Relaxed structures from a DFT study of a Ga vacancy near the interface of SiO2 on the polar faces of Al0.25Ga0.75N

They can include metastable forms and reference structures, such as a clean host or a free molecule. Learned potentials proposed many of the starting structures, and made any amorphous part.

A periodic cell (Al40Ga117H12N150O146Si66, charge +4, net moment 1 μB), relaxed in HSE06:
531
Lattice="11.0371 11.4701 0 -11.9201 11.4701 0 0.8757 -0.6175 24.9292" pbc="T T T"
N 2.373 8.742 0.433
N -9.171 8.827 0.448
N -2.997 7.139 0.478
N -3.417 18.631 0.476
N -6.856 11.048 0.583
N 4.664 11.027 0.56
N -2.068 4.139 0.69
N 3.317 5.679 0.698
N 0.183 6.399 0.681
N -6.057 7.914 0.688
N 5.44 7.905 0.666
N -2.513 15.617 0.682
N -5.67 16.343 0.738
N 2.857 17.185 0.728
N -0.277 17.916 0.703
N 1.048 3.368 0.848
N 7.803 10.302 0.845
N 0.601 14.889 0.833
N 5.801 16.354 0.754
N -1.155 21.021 0.845
N -1.1 1.12 0.928
N -0.743 9.513 0.886
N -3.731 10.293 0.859
N -10.031 11.87 0.869
N -1.565 12.621 0.929
N -4.7 13.355 0.873
N 6.789 13.362 0.875
N -7.777 14.14 0.948
N 3.71 14.189 0.939
Al 1.098 10 1.026
N 1.458 11.9 0.957
Ga -1.204 7.598 1.144
Ga -3.448 5.373 1.246
Ga -7.387 9.288 1.206
Ga 4.139 9.264 1.204
Ga 3.417 12.334 1.189
Ga -3.891 16.874 1.234
Ga -1.625 19.18 1.22
Ga -0.31 4.656 1.328
Ga 1.949 6.97 1.254
Ga -4.273 8.478 1.293
Ga 7.235 8.49 1.288
Al -10.418 10.054 1.27
Al -2.039 10.881 1.344
Ga -5.153 11.543 1.349
Ga 6.387 11.532 1.335
Ga -8.176 12.301 1.303
Ga -0.773 16.187 1.326
Ga 1.48 18.505 1.258
Ga -2.453 2.371 1.402
Ga 2.802 3.945 1.413
Al 5.033 6.152 1.362
Al 9.503 10.842 1.429
Al 0.111 13.183 1.39
Ga -2.933 13.878 1.401
Ga 2.356 15.456 1.42
Al 4.579 17.635 1.374
Al 0.6 1.633 1.451
Ga -6.015 14.632 1.494
Ga 5.492 14.638 1.504
N 1.148 9.917 3.062
N -3.436 5.437 3.246
N 1.98 6.98 3.23
N -1.2 7.664 3.179
N 7.172 8.472 3.243
N -7.36 9.216 3.218
N 4.134 9.219 3.193
Ga 1.538 11.768 3.238
N -3.877 16.912 3.233
N -1.639 19.183 3.205
N 0.672 21.442 3.195
N 0.634 1.63 3.317
N 2.818 3.982 3.35
N -0.3 4.672 3.281
N 5.014 6.209 3.268
N -4.307 8.469 3.259
Ga -0.674 9.46 3.283
N -2.017 10.782 3.288
N 9.457 10.786 3.305
N -5.136 11.547 3.307
N 6.348 11.548 3.294
N -8.184 12.313 3.282
N 3.327 12.318 3.251
N 0.191 13.106 3.306
N -0.743 16.15 3.282
N 4.571 17.681 3.282
N 1.538 18.474 3.254
N -2.939 13.865 3.354
N 8.539 13.866 3.352
N -6.003 14.667 3.41
N 5.472 14.664 3.421
N 2.372 15.455 3.364
Ga 0.198 6.446 3.844
Ga 1.048 3.414 3.934
Ga -2.075 4.192 3.917
Al 3.278 5.728 3.905
Ga -2.97 7.203 3.875
Al -6.057 7.982 3.863
Al 5.443 7.974 3.861
Al 2.433 8.711 3.877
Ga -3.827 10.255 3.882
Ga 7.681 10.256 3.898
Ga -6.911 11.008 3.911
Ga 4.602 10.991 3.881
Ga -9.963 11.785 3.867
Ga -1.593 12.591 3.878
Ga 9.895 12.581 3.92
Ga -7.794 14.112 3.939
Ga 3.687 14.122 3.919
Ga 0.599 14.919 3.92
Ga -2.528 15.687 3.909
Al -5.593 16.44 3.911
Al 5.881 16.44 3.909
Al 2.825 17.222 3.903
Ga -0.27 17.961 3.859
Ga -3.397 18.688 3.884
Al 1.949 20.224 3.876
Ga -1.124 20.964 3.852
Ga -4.719 13.337 3.957
Ga 6.783 13.327 3.96
N 2.5 8.656 5.733
N 3.242 5.727 5.806
N 0.199 6.448 5.832
N -2.95 7.26 5.84
N -6.05 8.027 5.782
N 5.449 8.025 5.773
N -9.977 11.802 5.815
N -1.612 12.605 5.839
N -5.586 16.44 5.81
N 5.882 16.45 5.81
N 2.797 17.217 5.811
N -0.244 17.94 5.837
N -3.379 18.717 5.84
N 1.975 20.205 5.805
N -1.129 20.983 5.802
N 1.01 3.428 5.867
N -2.029 4.219 5.871
N -3.867 10.309 5.86
N 7.65 10.297 5.86
N -6.89 10.999 5.879
N 4.622 10.997 5.863
N 9.885 12.581 5.858
N -4.738 13.303 5.899
N 6.751 13.303 5.903
N -7.802 14.107 5.88
N 3.657 14.112 5.871
N 0.555 14.94 5.864
N -2.471 15.701 5.865
N -0.287 9.721 6.018
N 0.704 10.213 6.08
Al 1.974 7.003 6.398
Al 4.127 9.219 6.428
Ga 9.455 10.776 6.444
Al 1.494 18.463 6.419
Ga 0.627 1.607 6.47
Ga 2.791 3.948 6.456
Al -0.27 4.649 6.452
Ga -3.412 5.428 6.521
Ga 5.015 6.25 6.49
Ga -4.317 8.501 6.523
Ga 7.192 8.501 6.495
Al -7.34 9.251 6.456
Al 6.391 11.534 6.483
Al -5.212 11.569 6.489
Ga -8.232 12.308 6.48
Ga -3.018 13.949 6.46
Ga 8.558 13.856 6.456
Ga -6.043 14.669 6.488
Ga 5.498 14.678 6.489
Ga 2.351 15.449 6.478
Al -0.751 16.239 6.451
Ga -3.85 16.959 6.517
Ga 4.567 17.725 6.511
Ga -1.611 19.232 6.46
Ga 0.624 21.499 6.456
Ga -1.229 7.432 6.57
Ga -2.309 11.026 6.593
Ga 3.622 12.387 6.603
Ga -0.099 13.379 6.633
N -0.288 4.679 8.331
N 1.936 6.964 8.305
N -0.727 16.137 8.329
N 1.496 18.434 8.317
N 0.657 1.578 8.411
N 2.815 3.919 8.389
N -1.191 7.781 8.419
N -7.293 9.232 8.368
N 4.189 9.238 8.354
N -10.404 10.095 8.419
N -2.042 10.773 8.418
N 9.448 10.768 8.377
N -5.151 11.576 8.38
N 6.317 11.579 8.374
N -8.241 12.355 8.431
N 3.24 12.366 8.438
N 0.216 13.052 8.433
N -2.926 13.847 8.37
N 8.541 13.858 8.371
N -6.046 14.697 8.438
N 5.428 14.703 8.434
N 2.374 15.397 8.4
N -1.634 19.246 8.405
N -3.437 5.451 8.465
N -6.412 6.25 8.498
N 5.067 6.247 8.486
N -4.338 8.485 8.474
N 7.146 8.484 8.458
N -3.877 16.914 8.465
N 1.069 10.118 8.744
Ga 2.422 8.729 8.909
Al -7.8 14.146 8.945
Ga -0.313 17.953 8.949
Ga 1.941 20.235 8.929
Ga 1.044 3.383 9.042
Ga -2.05 4.161 9.023
Ga 3.287 5.681 9.032
Ga 0.164 6.45 8.971
Ga 7.679 10.278 9.008
Ga -6.928 11.044 9.042
Ga 9.878 12.568 8.975
Ga -4.72 13.386 9.041
Ga 6.78 13.378 9.031
Al 3.691 14.187 8.98
Ga -2.502 15.65 9.031
Ga 2.837 17.181 9.048
Ga -2.984 7.233 9.143
Al 5.439 8.002 9.148
Ga -3.858 10.276 9.062
Ga 4.591 11.009 9.075
Al -9.957 11.84 9.057
Al 1.55 11.909 9.147
Ga -1.629 12.585 9.065
Ga 0.609 14.921 9.091
Al -5.596 16.425 9.14
Al 5.883 16.429 9.149
Ga -3.396 18.716 9.111
Ga -1.133 21.016 9.09
Al -6.064 8.011 9.171
Ga -0.738 9.529 9.169
N -7.827 14.201 10.775
N 3.654 14.208 10.794
N -2.039 4.11 10.925
N 0.164 6.501 10.876
N 2.367 8.694 10.856
N 7.707 10.297 10.917
N -1.608 12.589 10.928
N 9.862 12.588 10.87
N -2.48 15.574 10.929
N -0.28 17.96 10.865
N 1.923 20.159 10.858
N 0.993 3.312 10.98
N 3.207 5.729 11.008
N -3.773 10.299 10.951
N -6.942 11.029 11.02
N 4.536 11.034 11.032
N -9.917 11.863 11.003
N -4.658 13.39 10.98
N 6.816 13.391 10.973
N 0.553 14.789 11.003
N 2.762 17.201 11.021
N -3.379 18.717 11.045
N -2.936 7.25 11.062
N 5.348 8.085 11.134
N -0.651 9.593 11.133
N 1.58 11.901 11.061
N -5.6 16.405 11.096
N 5.879 16.41 11.099
N -1.083 21.057 11.083
Al 1.887 6.958 11.215
N -6.13 8.083 11.151
Al 1.434 18.433 11.212
Ga -0.276 4.667 11.537
Ga -5.133 11.594 11.544
Ga 6.376 11.583 11.528
Ga -8.112 12.483 11.526
Ga -0.73 16.161 11.545
Al 0.552 1.536 11.559
Ga 2.753 3.895 11.649
Ga -10.292 10.06 11.599
Ga 1.207 10.067 11.631
Ga -2.052 10.84 11.649
Ga 9.444 10.838 11.57
Ga 3.409 12.502 11.602
Al 0.117 13.03 11.621
Al 8.594 13.839 11.552
Al -2.903 13.856 11.588
Ga -6.103 14.561 11.589
Ga 5.395 14.563 11.591
Ga -3.312 5.402 11.675
Ga -4.264 8.544 11.713
Ga 7.224 8.547 11.686
Al -7.54 9.343 11.673
Al 3.956 9.335 11.664
Ga 2.317 15.38 11.675
Ga -3.759 16.887 11.672
Ga -1.586 19.22 11.749
Ga 4.977 6.221 11.804
Ga -1.141 7.727 11.781
Ga 4.533 17.693 11.82
O 4.603 13.442 13.034
O -6.859 13.451 13.027
O -8.807 9.746 13.107
O 2.648 9.753 13.107
O 0.228 0.921 13.16
H 2.804 3.79 13.17
O -0.209 12.41 13.212
O 8.884 13.603 13.236
H 2.359 15.244 13.192
O -0.098 5.177 13.255
H -0.93 7.866 13.295
O -4.975 11.406 13.303
O 6.494 11.41 13.293
O -2.601 13.603 13.266
O -0.525 16.624 13.271
H -1.372 19.318 13.266
O -2.778 5.255 13.377
O 7.517 8.925 13.447
O -3.206 16.704 13.369
O -3.941 8.923 13.467
O 4.97 6.055 13.621
O 4.521 17.501 13.633
O -2.395 11.044 13.728
O 9.074 11.041 13.716
Si 7.488 10.412 14.046
Si 9.859 12.548 13.955
Si -1.623 12.562 13.995
Si -3.991 10.409 14.064
Si -1.394 5.24 14.201
Si -1.831 16.705 14.205
O 3.258 7.705 14.6
Si -6.731 13.743 14.648
O 2.811 19.157 14.601
Si -8.483 9.27 14.689
Si 2.985 9.282 14.695
Si 4.745 13.745 14.659
O -5.547 14.873 14.769
O 5.923 14.881 14.758
O -7.087 10.025 14.908
O 4.368 10.06 14.903
Si 4.122 6.364 14.959
Si 3.675 17.824 14.973
O -8.201 14.197 15.137
O 3.27 14.185 15.144
O -1.312 3.993 15.208
O 2.982 5.233 15.221
O -1.394 6.552 15.178
O -1.749 15.463 15.223
O -1.837 18.019 15.177
O 2.542 16.689 15.254
O -0.844 1.454 15.482
O -6.337 12.475 15.547
O -1.298 12.927 15.523
O -4.572 10.48 15.575
O 6.898 10.473 15.559
O 5.159 12.487 15.557
O 1.151 3.233 15.682
O 0.709 14.695 15.717
Si 2.678 3.757 15.821
O -9.595 9.542 15.823
O 1.877 9.548 15.834
Si 2.238 15.213 15.85
O -3.737 5.591 15.878
Si -6.126 10.912 15.861
Si 5.354 10.919 15.858
O -4.18 17.058 15.875
Si -0.411 2.947 16.012
Si -0.857 14.425 16.044
Si -4.813 15.548 16.064
Si 6.667 15.55 16.056
O -6.459 6.589 16.334
O 5.018 6.591 16.326
Si -2.546 6.665 16.291
Si -2.989 18.132 16.29
O -2.844 8.263 16.527
O 8.633 8.258 16.523
O -1 21.109 16.645
O -0.561 9.644 16.66
O -3.796 14.492 16.741
O 7.683 14.491 16.726
O 5.464 15.748 17.123
O -6.016 15.753 17.13
Si 0.961 9.387 17.182
Si 0.523 20.855 17.17
O -6.617 10.569 17.348
O 4.853 10.59 17.347
O 2.96 3.809 17.385
Si -2.009 9.384 17.362
Si 9.473 9.382 17.351
O 2.54 15.241 17.413
O -0.872 3.053 17.569
O -2.863 10.737 17.636
O 8.613 10.734 17.622
O -1.318 14.536 17.598
Si 5.569 5.775 17.656
O -2.031 6.168 17.742
Si 5.13 17.238 17.66
O -2.478 17.631 17.741
O 1.084 7.93 17.923
O 0.643 19.398 17.914
Si -2.427 2.964 18.066
Si -2.878 14.441 18.086
O -10.056 10.53 18.242
O 1.418 10.525 18.265
O -4.575 6.275 18.481
O 6.899 6.285 18.48
O 4.372 5.647 18.724
O 3.94 17.102 18.732
Si 3.123 4.613 18.752
Si 2.686 16.075 18.766
O -2.042 20.379 18.85
Si -3.071 5.769 18.917
O -1.602 8.908 18.861
Si -6.558 11.006 18.903
Si 4.922 11.025 18.902
Si 8.027 11.5 18.945
O -3.067 13.057 18.873
O 8.412 13.054 18.856
Si -3.518 17.245 18.922
O 1.821 5.54 19.006
Si -3.459 11.506 18.956
O 1.38 17 18.986
O -2.917 4.158 19.062
O -7.432 12.357 19.122
O -3.375 15.634 19.077
O -5.028 11.377 19.159
O 6.455 11.375 19.158
O 4.057 12.38 19.152
Si 1.374 7.064 19.287
Si 0.937 18.527 19.275
O 3.391 3.427 19.802
O -7.036 9.723 19.789
O 4.42 9.747 19.787
Si -10.241 11.091 19.764
Si 1.224 11.101 19.779
O 2.955 14.905 19.841
O 2.1 1.168 19.972
O 1.647 12.647 19.973
O 2.158 19.267 20.03
O 2.584 7.82 20.051
Si -8.341 13.321 20.072
Si 3.127 13.326 20.097
Si -1.542 9.841 20.19
Si 9.949 9.841 20.181
O -0.301 10.866 20.221
O 11.188 10.863 20.198
O -2.594 6.492 20.28
O 0.083 6.903 20.274
O -2.83 10.79 20.271
O 8.657 10.788 20.26
O -3.034 17.965 20.281
O -0.354 18.36 20.263
Si -8.217 9.1 20.709
Si 3.247 9.128 20.71
O -9.34 10.255 20.812
O 2.122 10.28 20.85
Si -1.315 7.129 21.037
Si -1.747 18.597 21.033
O -1.467 8.719 21.337
O -1.898 20.185 21.321
O -7.59 13.365 21.504
O 3.831 13.333 21.559
O -6.108 11.23 22.077
O 5.368 11.23 22.08
O -7.83 8.669 22.242
O 3.642 8.727 22.25
O -1.385 6.445 22.546
O -1.817 17.924 22.548
Si -6.678 12.631 22.583
Si 4.806 12.624 22.599
O 6.142 8.611 23.14
O 5.402 4.237 23.184
O 1.616 7.265 23.249
O -5.315 8.63 23.18
O 4.914 15.662 23.24
O 1.13 18.774 23.249
O 0.005 4.255 23.282
O 2.787 4.651 23.33
O -0.421 15.733 23.298
O -1.291 1.9 23.402
O -2.686 4.122 23.413
O -4.1 6.227 23.392
O -5.499 13.412 23.389
O -1.707 13.378 23.368
O 5.977 13.413 23.398
O -3.124 15.564 23.386
O 2.316 16.148 23.373
O -4.515 17.706 23.383
O 1.558 0.876 23.523
O 4.653 6.621 23.53
Ga -5.457 10.373 23.503
Ga 6.074 10.351 23.468
O 4.229 18.079 23.548
Si 2.267 19.846 23.542
Ga 1.228 5.516 23.639
O -2.748 8.282 23.597
Si 2.804 8.274 23.555
O 8.721 8.313 23.578
O 10.368 10.324 23.643
O -3.696 10.885 23.564
O 7.8 10.896 23.579
O 1.111 12.263 23.558
Si -2.536 6.688 23.652
O -9.474 9.85 23.693
O -7.78 12.097 23.731
Ga -4.886 15.177 23.703
Ga 6.582 15.197 23.715
Ga 0.758 17.043 23.663
Si -2.959 18.198 23.658
Si -1.263 3.445 23.798
Si 4.228 5.059 23.822
Si -5.334 7.224 23.835
Si 6.158 7.213 23.816
O -1.128 10.294 23.775
O 3.719 12.049 23.786
Si -1.699 14.925 23.786
Si 3.765 16.545 23.848
Ga -0.189 0.578 23.865
O 2.059 9.767 23.918
Ga -0.663 12.043 23.855
Si -2.642 9.806 24.014
Si 8.895 9.834 24.002
Si -9.194 11.402 24.035
Si 2.303 11.376 24.084
H 1.515 14.301 24.738
H 1.95 2.722 24.753
H -0.004 9.011 24.799
H -3.869 12.713 24.778
H 7.632 12.721 24.779
H -0.331 20.508 24.755
H -6.793 13.554 24.864
H 4.715 13.657 24.858
